Simulation summary

Compound	Space group	System	Theory	Remark	Pair binding energy (positive when binding is favorable) [eV]
Cu	Fm-3m	Si-S pair (Si on Cu's site and S on Cu's site), 108-site supercell, 3.09 Å apart, on lattice sites 2.53 Å apart, sharing no host neighbours	RPBE on rescaled r2SCAN geometries	the same calculation in r2SCAN missed its lab check on indium's pairs in Cu and Ag	-0.024